Calculated properties

Compound & Symmetry & Theory & Electrical resistivity at 300 K [μΩ·cm] \\
\hline
CaPRu$_2$Si & #107 & r2SCAN & 27.0 \\